DFT results

Compound, Symmetry, System, Theory, Remark, Valence band maximum below the vacuum level [eV]
Cd5SSeTe3, Cm, "(010) surface, 8.9 Å film", DFT-PBEsol, -, 5.5
tetragonal RhCs2F4Cl2(100), "I4/mmm, no. 139", slab thickness = 3.5 Å, DFT-HSE06, -, 7.3
monoclinic SnPtSe4 (tin platinum selenide), "C2/m, no. 12", "two-dimensional crystal, 2 ML", rev-vdW-DF2, -, 5.6
trigonal SrInAlGe2 (strontium indium aluminum germanide), "P3m1, no. 156", "(11-20) surface, slab thickness = 6.5 Å", DFT-r2SCAN, -, 4.0
ScSbSe2Te, Cm, "sheet, 2 layers", DFT (LDA), doubtful, 4.3
monoclinic RuSeTe(010), "P2_1/c, no. 14", slab thickness = 12.3 Å, DFT-PBEsol, -, 4.8
cubic caesium hexafluorotitanate (Cs2TiF6), "Fm-3m, no. 225", "(110) surface, slab thickness = 9.5 Å", HISS+SOC, -, 10.6
monoclinic lanthanum diarsenide (LaAs2), "P2_1/c, no. 14", "(001) surface, slab thickness = 15.2 Å", DFT-PBEsol, -, 3.5
triclinic ScSe2 (scandium selenide), "P-1, no. 2", "two-dimensional crystal, 2 ML", HISS+SOC, -, 7.0
ordered MoS0.5Se1.5, -, "Te_Se defect (site 2 of 3) in a sheet, 1 of 18 replaced", HISS+SOC, doubtful, 6.1
ScSb3Se4Te2, -, sheet, DFT (LDA), doubtful, 5.9
cubic manganese(II) hexafluorotitanate (MnTiF6), "Fm-3m, no. 225", "(001) surface, slab thickness = 15.8 Å", DFT-r2SCAN, -, 6.8